Task: estimate the PBE result for LuRuSi (space group Pnma, No. 62).
Answer: magnetic moment 0.00 μ_B/atom

Q: What does PET-OMATPES, in a cluster expansion on structures that the potential relaxed and DFT didn't give for Gd3Pd6Si4 (space group Cmmm, No. 65) (pair: Pd Si) (remark: or higher)?
A: The complete disordering temperature (MLIP-based cluster expansion) is 4000 K.

Q: What does r2SCAN give for GdCoAl (space group R-3m) (remark: the magnetic order is undecided)?
A: The site magnetic moment (max.) is 7.38 Bohr magnetons, the magnetization is 1.31 T and the absolute spin polarisation at the Fermi level is 39 %.
Experiment gives GdCoAl (C14, P63/mmc) a saturation moment per atom of 2.33 μB.

Task: estimate the r2SCAN result for RbNaZrF6 (space group P4/nmm, No. 129).
Answer: crystallographic density Dx 3.25 g/cc, energy relative to competing phases 15 meV per atom and atomisation energy per atom 5.07 eV/atom